| formula | symmetry | system | theory | remark | substitution energy [eV] |
|---|---|---|---|---|---|
| NaCrSe2 | R3m | Cl substituting for Se (site 2 of 2), 1 in 14 | hybrid DFT (HSE06) | doubtful: it includes the strain energy of another functional's geometry | -0.02 |